Within rev-vdW-DF2//r2SCAN+rVV10, the reaction O-[C3H9Si]* + TaCl5 → O-TaCl4* + [C3H9Si]Cl at a full inhibitor layer of (dimethylamino)trimethylsilane (bound by SiMe3(NMe2) + H* → SiC3H9* + C2H7N; 0.7 per nm²) on amorphous SiO2 with a methylated surface, used as a model of SiOCH, having 2.8 Si-CH3 and 1.4 OH per square nanometer (1.45 nm² periodic slab model) (remark: not checked against measurements; one patch of a glass that a learned potential made; the slab may have a lower form) is found to have an apparent barrier (transition state vs. separated reactants) of 1.26 eV, an activation barrier relative to the adsorbed state of 1.71 eV, a final-state energy with products adsorbed, relative to reactants at infinite separation of -0.61 eV and a reaction energy to the fully separated products, referenced to the separated reactants of -0.15 eV.
Within optB88-vdW//r2SCAN+rVV10, the reaction N-H* + Ru(dmpd)2 → N-Ru(dmpd)* + Hdmpd (Ru(dmpd)2 = bis(2,4-dimethylpentadienyl)ruthenium) at a full inhibitor layer of acetylacetone (enol) (bound by Hacac + NH2* → C5H7O2* + NH3; 3.4 per nm²) on amorphous Si3N4, surface groups: 4.3 NH2/nm² + 4.3 NH/nm² (1.16 nm² periodic slab model) (remark: not checked against measurements; from a constrained structure, not a true saddle; its edge-sharing tetrahedra may be unusually reactive; one patch of a glass that a learned potential made; the slab has a lower form) is found to have an apparent barrier (transition state vs. separated reactants) of 8.74 eV, an activation barrier relative to the adsorbed state of 9.65 eV and a ΔE_TS = E_TS(with inhibitor) − E_TS(without inhibitor), best site on each surface of 8.68 eV.
The reaction [C4H7O]* + Mo(PhEt)2 → [C4H7O]Mo(PhEt)* + PhEt (Mo(PhEt)2 = bis(ethylbenzene)molybdenum) at a full inhibitor layer of butanal (bound by butanal → C4H7O* + ½ H2; 4.0 per nm²), less one molecule per cell, on clean W(110) surface (1.48 nm² periodic slab model) was studied in optB88-vdW//r2SCAN+rVV10 (remark: not checked against measurements; from a constrained structure, not a true saddle; the true top may be higher), where its apparent barrier (transition state vs. separated reactants) equals 0.56 eV and its activation barrier relative to the adsorbed state equals 1.81 eV.